Calculated properties

GaInCr2O8 (P-3m1)
functional: r²SCAN
remark: doubtful
average electron effective mass: 1.62 m0

ZnIn3AsTe4 (P1)
functional: PBEsol
average electron effective mass: 0.06 m0

KAgC2N2 (R-3m), -3% uniaxial strain along [1-100], other dimensions held
functional: r²SCAN
remark: doubtful
average electron effective mass: 0.76 m0

Ba2I3Br (P-3m1)
functional: r²SCAN
remark: doubtful: two programs disagree under PBEsol
average electron effective mass: 0.47 m0